DFT results

crystal & space group & system & method & result \\
\hline
orthorhombic TaHfW₂N₄ & Pmm2, #25 & Pmm2 chemical order, 44% hetero-pairs & r2SCAN & volume 10.7 Å³/atom \\
AlB2-type NbB2 & P6/mmm & - & PBEsol & volume 9.1 Å³/atom \\
tetragonal Ga₄NP₂Sb & P4̄m2, #115 & - & PET-OMAD-S (machine-learned potential) & lowest optical phonon at the zone centre (negative if imaginary) 55.65 cm⁻¹ \\
monoclinic ScBN₂ & Cm, #8 & - & rVV10 & energy of formation -1.09 eV/atom \\